DFT results

amorphous ternary oxide containing indium and gallium in a mole ratio of 2 to 1, O atom (neighbours In at 2.05 Å (which has 6 O), In at 2.12 Å (6 O), In at 2.17 Å (6 O), In at 2.65 Å (5 O); 2.75 Å from the defect) at an O vacancy (charge 0; the missing O was bonded to 2 In and 1 Ga; nearest metals In at 1.6 Å, Ga at 1.7 Å, In at 2.6 Å, In at 3.3 Å and In at 3.6 Å); r²SCAN with a full core hole (remark: such values missed their lab check; a learned potential made the glass); change in oxygen K-edge X-ray absorption onset energy from that of the same atom without the defect -0.39 eV; centre-of-gravity shift of the O K-edge absorption spectrum with respect to the same atom in the defect-free cell -0.01 eV
acid ionization of [Zr(C₃H₂O₄)₂(H₂O)₄] to [Zr(C₃H₂O₄)₂(OH)(H₂O)₂]⁻ and H⁺ with loss of H₂O in aqueous solution, ligand, in any protonation state: malonate; PBE0-D3(BJ)/SMD//B3LYP-D4 with no outer waters and a literature proton hydration energy (remark: the same calculation in ωB97M-V/SMD missed its lab check; the method's mean absolute error on like measurements is 4.1 log units); −log Ka at 25 °C -0.9
amorphous In-Ga-Zn oxide (In:Ga:Zn = 1:1:2), O atom (neighbours Ga at 1.88 Å (which has 4 O), Zn at 1.94 Å (4 O), Zn at 2.03 Å (5 O), In at 2.26 Å (5 O)), defect-free, quenched sample 6, 1 eV broadening, energy scale calibrated to ZnO's measured peak; LAK with a full core hole on r²SCAN geometries (remark: such values missed their lab check; a learned potential made the glass); O K-edge XANES onset energy at σ = 0.25 Mb 532.07 eV; O K-edge XAS intensity-weighted average energy (IWAE, 528–548 eV) 538.72 eV; oxygen K-edge absorption peak energy (1st of 4 peaks) 535.0 eV; O K-edge absorption peak energy (2nd of 4 peaks) 536.6 eV; O K-edge XANES peak position (peak 3 of 4) 538.5 eV; X-ray absorption peak energy Ep (O K edge, 4th of 4 peaks) 542.9 eV
amorphous ternary oxide containing indium and gallium in a mole ratio of 1 to 5, Ga atom (neighbours O at 1.84, 1.85 and 1.89 Å; H at 1.57 Å; nearest metal Ga at 2.95 Å; 1.57 Å from the defect) at an O vacancy holding one H (charge -1; as H on metal; the missing O was bonded to 3 Ga; nearest metals Ga at 1.4 Å, Ga at 1.9 Å, Ga at 2.0 Å, Ga at 3.2 Å and Ga at 3.5 Å); HSE06 on r²SCAN geometries (remark: such values missed their lab check; a learned potential made the glass; metals trap two of the electrons, and in HSE06 such forms are almost never as stable as charge +1); NQCC C_Q for Ga-71 -19.5 MHz; electric-field-gradient (EFG) asymmetry η 0.60
vacancy-compensated Sc-doped Pca2₁ Hf₀.₅Zr₀.₅O₂, Sc on 12.5% of cation sites and vacancies on 3.12% of O sites, (001)-oriented film at -2% biaxial strain, single Hf₁₄Zr₁₄Sc₄O₆₂ special quasirandom structure; DFT-r2SCAN (remark: not checked against measurements; the polar phase is strongly distorted); calculated band gap (counting any defect levels) 4.17 eV
hexagonal tungsten monocarbide (P6̄m2), palladium diffusion via vacancies, C-site species + V_C pair, chemical-potential range cut off by elemental precipitation or spontaneous vacancies, stability against other compounds not imposed; optB86b-vdW on r²SCAN geometries (remark: the same calculation in r2SCAN missed its lab check; an upper bound; diffusion in real samples may be far faster); W-rich activation energy for diffusion via equilibrium vacancies 5.00 eV; C-rich activation energy for diffusion via equilibrium vacancies 5.49 eV
a shorted capacitor of polar (Pca21) Hf0.5Zr0.5O2 (111) between Ir(111) electrodes, 6 cation planes thick, ordered alloy, fcc Ir strained to fit the film, abrupt single-domain model, polarization counted from cubic fluorite, with 1/2 O removed for each outermost cation at its top interface, polarized away from the top interface, at the interface that the polarization points away from; r²SCAN+rVV10 (remark: not checked against measurements); interface distance d from the film's terminal cations to the electrode's first atomic layer 2.59 angstrom; rumpling of the electrode's first atomic plane 0.22 angstrom; Bader charge summed over the near half of the electrode, per interface area -3.32 e/nm²; mean Bader charge on the outermost oxygen atoms of the film -1.25 e; maximum protrusion of film oxygen beyond the film's outermost cations 0.55 angstrom
amorphous phase of WO₃, reaction W-O + HF → W-F + H-O of one molecule with one W-O bond, at one 1.69 Å bond picked as typical, with the attacked W bonded to 6 O, and the leaving O to 1 W, at the transition state; r²SCAN+rVV10 (remark: a learned potential made the glass; its cells are open ones, with large voids; the attacked bond doesn't fully break); atoms-in-molecules (AIM) charge on the W undergoing attack 3.05 e; Bader charge on the leaving O atom -0.97 e; Bader charge of the fluorine from the molecule -0.69 e; net Bader charge on the transferring H 0.68 e
m-zirconium oxide, germanium-yttrium pair (Ge(Zr)–Y(Zr)), 0 charge state, S = 1/2, symmetry close to C1; DFT-HSE06 (remark: a lower, rearranged state exists); total germanium spin population -0.01 electrons; total oxygen spin population 1.03 electrons; total yttrium spin population 0.01 electrons; total zirconium spin population -0.03 electrons
magnesium- and zirconium-codoped wurtzite AlN, with 16.7% and 16.7% of cation sites occupied, respectively, (0001) film, +3% biaxial strain, Al₃₂Mg₈Zr₈N₄₈ SQS cell, homogeneous polarization switching via the h-BN-like structure; DFT-PBEsol (remark: not checked against measurements); switching barrier Eb 62.4 meV per formula unit; total energy change on polarization reversal with the dopant configuration frozen -6.4 meV per formula unit; half the switched polarization along c 90.2 μC/cm2
amorphous indium gallium zinc oxide with an atomic ratio of In:Ga:Zn = 2:1:3, O atom (neighbours Zn at 1.98 Å (which has 4 O), In at 2.05 Å (4 O), In at 2.22 Å (6 O); 2.28 Å from the defect) at an O vacancy (charge +2; the missing O was bonded to 3 In and 1 Zn; nearest metals Zn at 2.1 Å, In at 2.2 Å, In at 2.4 Å, In at 2.6 Å and In at 3.5 Å), 1 eV broadening, energies calibrated against the measured ZnO peak; r²SCAN with a full core hole (remark: not checked against measurements; a learned potential made the glass; includes a lasting rearrangement of the glass); O K-edge absorption intensity at the top of peak 1 of 4 (as a cross section) 0.84 Mb; O K-edge XAS intensity at the top of peak 2 of 4 (as a cross section) 1.12 Mb; oxygen K-edge X-ray absorption cross section at peak 3 of 4 0.59 Mb; photoabsorption cross-section σ at O K-edge peak 4 of 4 0.42 Mb
H₂PO₄⁻-induced Si–N scission of Si(OSiH₃)₂(NH₂)-NHSiH₃ (SiON cluster model) in water, 3 additional explicit water molecules, 1 M etchant, associative mechanism; r²SCAN-D4/SMD//B3LYP-D4 (remark: this method missed its lab check; no saddle was found, so a constrained structure stands in for it); Gibbs free energy of the first transition state (Si-O bond formation) relative to the separated reactants at 25 °C 34.1 kJ mol⁻¹
single Ge atom adsorbed on W(110); r²SCAN+rVV10; d_min(adatom–W) at the saddle point of the lowest-energy hopping path 2.51 angstrom; zTS − z_top(clean) for the lowest-barrier hop 2.06 angstrom; Bader charge at the saddle point of the lowest-barrier hop -0.23 e; magnitude of the adatom's Hirshfeld magnetic moment (spin only) at the easiest hop's transition state 0.00 μ_B
bare Al(111), N atom (bonded to 2 C and Hf, and to Al of the surface; one of 2 alike) of intact adsorbed Hf(NEtMe)4, coverage 0.69 per nm²; PBEsol ΔSCF on r²SCAN+rVV10 geometries (remark: not checked against measurements); core-level N 1s binding-energy shift (relative to N bonded to 2 C and Hf in gaseous Hf(NEtMe)4, after adding the adsorbate-free surface's work function) 0.02 eV
methylated silica glass (SiCOH) with equal numbers of methyl groups and Si atoms (simulation cell Si₂₂C₂₂O₃₃H₆₆), reaction Si-CH3 + HBr → Si-Br + CH4 of one molecule with one Si-CH3 bond, at one typical 1.84 Å bond, attacked Si bonded to O at 1.62, 1.63, 1.63 Å and C at 1.84 Å, leaving C bonded to 3 H and 1 Si at 111°, 111° and 111° to the bond; r²SCAN+rVV10 (remark: the glass is a bond-switching model); zero-point correction ΔE_ZPE for the intact molecule adjacent to the bond before reaction (vs. isolated molecule and pristine glass) 0.05 eV; change in zero-point energy from the isolated gas molecule and empty glass to the transition state 0.06 eV; zero-point contribution to the reaction energy (referenced to the isolated molecule and the empty glass, by-product in the gas phase) 0.08 eV
perovskite-phase SrZrO₃ with Zn occupying 1 of the Sr sites in 8 formula units, stress-relaxed, space-group Pm, pseudocubic cell edges a ≤ b ≤ c; DFT-PBEsol (remark: not checked against measurements); lattice constant a 4.067 angstrom; unit-cell edge length b 4.076 angstrom; lattice parameter c 4.084 angstrom; V/Z 67.68 Å^3; mean bridging-anion bond angle between neighbouring octahedra 152.6 deg; maximum deviation from 90° of the angles between lattice vectors 1.2 deg
clean (100) surface of germanium with p(2×2) ordering of buckled dimers, C atom (bonded to H, C and 2 Co) of intact adsorbed dicobalt hexacarbonyl tert-butylacetylene, coverage = 0.78/nm2; r²SCAN on r²SCAN+rVV10 geometries (remark: partly dissociated, with a bond stretched by over 18%; less sure, as electrons probably drifted into a level that the hole pulls down); Bader charge of C with the core hole (hole charge included) -1.17 e; adsorbate's uptake of Bader electrons in response to core ionisation (overstates the charge transfer) 0.37
V_O near the a-SiO₂/β-Ga₂O₃(2̄01) interface, 2-coordinated site (all Si) in amorphous SiO₂, 4.2 Å away from interface 2; DFT-HSE06 (remark: one site in one model); net spin moment, q = 0 0.00 μ_B; shortest Si···Si separation across the vacancy, charge state 0 2.55 angstrom
ordered Hf₀.₅Zr₀.₅O₂ (Pc), yttrium incorporated on the zirconium sublattice (Y(Zr)), polar orthorhombic phase, Hf and Zr in alternate (001) planes, charge 0, spin 1/2, about C1 symmetry, nucleus: Hf with 7 O at 2.03 to 2.28 Å, 4.53 Å from the atom with the most spin; DFT-HSE06 (remark: a lower, rearranged state exists; the isotropic part lacks core polarization); isotropic hyperfine coupling constant of ¹⁷⁷Hf 1.64 MHz; axial part (A∥ − A_iso)/2 of the ¹⁷⁷Hf hyperfine tensor 1.99 MHz
orthorhombic rhodium monosilicide (Pnma), Sn in solid solution, chemical-potential range limited by precipitation of the pure elements or by vacancies forming spontaneously, without other compounds as competing phases; RPBE on r²SCAN geometries (remark: not checked against measurements); equilibrium interstitial diffusion activation energy Q in the Rh-rich limit, measured from its lowest-energy site 5.60 eV; equilibrium interstitial diffusion activation energy Q in the Si-rich limit, measured from its lowest-energy site 4.02 eV
Pbca-phase Hf₀.₅Zr₀.₅O₂:Mg (Mg on 3.12% of cation sites) with compensating vacancies on 1.56% and further uncompensated vacancies on 1.56% of O sites, zero stress, one Zr₁₆Hf₁₅MgO₆₂ special quasirandom structure (SQS); r²SCAN+rVV10 (remark: not checked against measurements); calculated band gap (counting any defect levels) 1.74 eV
Co substituting for Cu at the Σ5 (310)[001] symmetric tilt grain boundary in fcc Cu, one Co atom per 0.20 nm² of boundary, pulled along its normal at 0 K with the lateral lattice held, 40-site bicrystal 3.6 Å across at its narrowest with boundaries 12 Å apart, strain counted from the clean bicrystal's length, tension positive; RPBE (remark: not fully relaxed; a rearranged structure's, as it has already given way in part); normal traction at 16.5% strain 9.0 GPa; normal traction at 18% strain 9.1 GPa
cubic yttrium(III) oxide (Ia3̄), tin incorporated on the yttrium sublattice (Sn(Y)), charge -2, spin 1/2, on the Y site with 6 O at a mean 2.28 Å, about C3 symmetry, nucleus: Sn with 3 O at 2.39 to 2.40 Å, part of the defect and with the most spin; DFT-HSE06 (remark: this charge is never the stable one); ∫(ρ↑ − ρ↓) dV over the atom's Voronoi cell 0.427 electrons; s-projected spin magnetization within the atom's PAW sphere -0.007 electrons; spin-up minus spin-down p occupation in the atom's PAW sphere 0.235 electrons; d-orbital spin population in the atom's PAW sphere 0.007 electrons; f-orbital spin population in the atom's PAW sphere 0.001 electrons
bond-breaking step Zn(C₂H₅)₂* → Zn(C₂H₅)* + C₂H₅* on Mo(110) with a pre-adsorbed (Cp) layer of 2.3 nm⁻², lateral cell area: 1.75 nm²; RPBE//rev-vdW-DF2 (remark: no saddle was found on the path; the clean surface's cell may differ in width); ΔE_max of the proposed path (covered − clean surface, gas-phase reference) 1.00 eV
interstitial O at the coincidence interface of Si-terminated CoSi2(111) with N-terminated WC-type TaN(0001), one solute atom per 0.86 nm², matched at 7:12 surface cells, rotated by 10.9°, TaN strained by -2.2% and -2.2%; RPBE (remark: the same calculation in r2SCAN missed its lab check; an idealized interface, with no sites tried inside the TaN; a lower structure may exist; the clean interface may be only metastable; the fracture surfaces are metastable; a lower, rearranged form isn't counted; the conductor would break within itself first); change in Griffith work of interfacial separation per solute atom (Rice-Wang, negative if embrittling), solute on the TaN fracture surface -0.97 eV
tetragonal Nb₄N₃ (I4/mmm), chromium diffusion via vacancies, Nb-site species + V_Nb pair, chemical-potential range cut off by elemental precipitation or spontaneous vacancies, stability against other compounds not imposed; DFT-r2SCAN (remark: this method missed its lab check; diffusion in real samples may be far faster); Nb-rich activation energy for diffusion via equilibrium vacancies 4.94 eV; N-rich activation energy for diffusion via equilibrium vacancies 3.31 eV
amorphous ternary oxide containing gallium and zinc in a mole ratio of 2 to 1, Zn atom (bonded to 4 O; 3.36 Å from the defect) at an O vacancy (charge 0; the missing O was bonded to 3 Ga; nearest metals Ga at 1.5 Å, Ga at 1.9 Å, Ga at 2.2 Å, Ga at 3.1 Å and Zn at 3.4 Å); LAK on r²SCAN geometries (remark: such values missed their lab check; a learned potential made the glass; includes a lasting rearrangement of the glass); ⁶⁷Zn quadrupolar coupling constant C_Q 22.0 MHz
alpha-quartz silicon dioxide (P3₂21), cadmium incorporated on the silicon sublattice (Cd(Si)), charge +2, spin 2, about C2 symmetry, nucleus: Si with 4 O at 1.60 to 1.63 Å, 3.44 Å from the atom with the most spin, mean of 2 alike; r²SCAN on HSE06 geometries (remark: a lower, rearranged state exists; the ground state is unsure; the isotropic part lacks core polarization); ²⁹Si a_iso 1.34 MHz; anisotropic part b of the silicon-29 hyperfine interaction (where A∥ = a + 2b) -0.15 MHz
orthorhombic titanium monosilicide (Pnma), tungsten incorporated on the titanium sublattice (W(Ti)); RPBE on r²SCAN geometries (remark: not checked against measurements); solution energy of W relative to bulk W and bulk Ti 1.46 eV
sapphire (aluminium oxide), zinc-copper pair (Zn(Al)–Cuᵢ), minimum-energy configuration at every charge state; DFT-HSE06 (remark: the supercell may bias an open shell's anisotropy; not checked against measurements); lowest eigenvalue of the elastic dipole tensor in charge state +1, with the Fermi level at the VBM (positive for lattice expansion) 14.1 eV; elastic dipole P_mid (intermediate eigenvalue, positive for outward expansion of the crystal), charge +1, EF = VBM 18.4 eV; largest principal value of the elastic dipole tensor in charge state +1 with the Fermi level at the VBM (positive for lattice expansion) 39.3 eV
Mo2C (Pbcn), ζ-Fe2N-type structure, axes a < c < b, in shear on (010) along [100], other stresses relaxed; DFT-r2SCAN (remark: past the first instability in r2SCAN); minimum Mo–C distance at maximum stress among atoms that are neighbors in the unstrained crystal 2 angstrom; d_max(Mo–C) at peak stress over pairs that are neighbors at zero strain 2.36 angstrom
SiH3N(CH3)2/Nb(110) (clean surface), coverage 0.81 × 10¹⁴ cm⁻², molecular state; rev-vdW-DF2 (remark: at best metastable, as a reacted form is lower in r2SCAN+rVV10); d_min(Si_ads-Nb_surf) 2.64 angstrom